First-principles data

crystal & space group & case & theory & remark & result \\
\hline
the aqueous cleavage of the Si-H bond of Si(SiH3)(NH2)(OH)-H (a cluster model of silicon with nitrogen) by water & - & 3 further explicit waters, in pure water, associative path & DLPNO-CCSD(T)/CBS//B3LYP-D4 plus ωB97M-V/SMD solvation & this method missed its lab check & G(reactant complex) − G(separated reactants) at 25 °C 18.9 kJ/mol; Gibbs energy change at 25 °C on going from the separated reactants to transition state 1 (Si-O formation accompanied by 2 H transfers) 67.6 kJ/mol; Gibbs free energy of the intermediate (adduct) relative to the separated reactants at 25 °C -1.7 kJ/mol; Gibbs energy ΔG of the second TS (silicon–hydrogen bond cleavage and 2 hydrogen transfers) relative to the separate reactants at 25 °C 92.1 kJ/mol; relative Gibbs energy of the post-reaction complex (25 °C, separated reactants as zero) -87.2 kJ/mol \\
GaAs & F-43m & coherent twin boundary on (111), a rotation twin, with 10×10²⁰ free holes per cm³ & HSE06 on r2SCAN geometries & not checked against measurements; the cell has little or no gap & planar fault energy 20.0 mJ/m² \\
free-standing (100) film of 3 cation layers cut from body-centred tetragonal (P42/mnm) GaN & - & clean slab, indexed to a 5.5 × 5.5 × 3.2 Å bulk cell & HSE06 on r2SCAN+rVV10 geometries & not checked against measurements; the k-mesh can miss a band edge & ionization energy averaged over both surfaces 6.23 eV; EA (average of both surfaces) 3.04 eV; theoretical bandgap energy (counting any surface states) 3.2 eV \\
amorphous InGaZnO_x (In/Ga/Zn molar ratio 1/3/6) & - & O atom (neighbours Ga at 1.86 Å (which has 4 O), Zn at 1.92 Å (3 O), Zn at 2.13 Å (4 O), In at 2.29 Å (6 O); 2.5 Å from the defect) at an O vacancy (charge +2; the missing O was bonded to 1 Ga and 3 Zn; nearest metals Zn at 2.2 Å, Ga at 2.5 Å, Zn at 2.6 Å, Zn at 2.7 Å and Zn at 3.4 Å) & LAK on r2SCAN geometries & such values missed their lab check; a learned potential made the glass & C_Q(¹⁷O) 2.73 MHz; quadrupolar asymmetry 0.53 \\
reaction of adsorbed Cu(C$_{2}$H$_{5}$) with adsorbed H to give adsorbed Cu and adsorbed C$_{2}$H$_{6}$ on the (111) surface of copper & - & - & rev-vdW-DF2 & the saddle is only one stage's, and another may be higher; DFT didn't follow the whole path & copper-carbon distance in the activated complex (bond being broken) 2.00 Å; forming C-H bond distance at the TS 1.91 Å; rigid-slab imaginary frequency at the first-order saddle point, given as a positive number 577 1/cm; net Bader charge of the adsorbate at the transition state 0.13 e; ZPE correction to the forward barrier -0.03 eV \\
Si-doped rutile TiO$_{2}$ (1 Si replacing Ti in 8 formula units) & - & coherent (101) epitaxy on RuO$_{2}$, no misfit relaxation, film symmetry P$\bar{1}$ & DFT (PBEsol) & not checked against measurements & lowest zone-center optical phonon frequency of the 24-atom cell without LO-TO splitting 76 1/cm; maximum zone-center optical frequency ω$_{max}$ for the 24-atom cell excluding LO-TO splitting 820 1/cm \\
[Cu(C$_{3}$H$_{2}$O$_{4}$)$_{2}$(H$_{2}$O)]2- in aqueous media & - & square pyramidal, doublet, ligand bound by 4 carboxyl O; ligand, in any protonation state: malonate & B3LYP-D4/C-PCM with no outer waters & - & bond length r(O-H) at the H bearing the most positive charge 0.970 Å; E$_{ZPE}$ 346.3 kJ/mol; number of atoms directly bonded to the copper atom 5 \\
BuNH2 adsorbed on bare monoclinic WO3(001) & - & molecular adsorption, coverage 0.92 nm⁻² & HSE06-D3//r2SCAN+rVV10 & - & electronic adsorption energy ΔE$_{ads}$, exothermic negative -1.73 eV \\